Simulation summary

formula	symmetry	system	functional	result
Ge	Fd-3m	under a constant hydrostatic tension of 2 GPa, in tension along [100], other stresses relaxed, stress and strain counted from the hydrostatic state	r2SCAN	ε_trans along [010] at ε_axial = +15% -2.1 %; ε_trans along [010] at ε_axial = +17.5% -2.3 %; ε_trans along [010] at ε_axial = +20% -2.5 %; ε_trans along [010] at ε_axial = +22.5% -2.8 %; ε_trans along [010] at ε_axial = +25% -2.9 %; ε_trans along [010] at ε_axial = +27.5% -3.3 %
cubic Si	#227	stretched along [110], otherwise unconstrained	r2SCAN	ε_trans along [001] at ε_axial = +1% -0.4 %; ε_trans along [001] at ε_axial = +2.5% -0.9 %; ε_trans along [001] at ε_axial = +5% -1.8 %; ε_trans along [001] at ε_axial = +7.5% -2.7 %; ε_trans along [001] at ε_axial = +10% -3.7 %; ε_trans along [001] at ε_axial = +12.5% -4.9 %